{"formula": "Hf2ZrNbN4", "sg": "I-4m2, no. 119", "xc": "DFT-HSE06", "density of states within about 0.2 eV of the Fermi energy [states/eV per atom]": 0.315}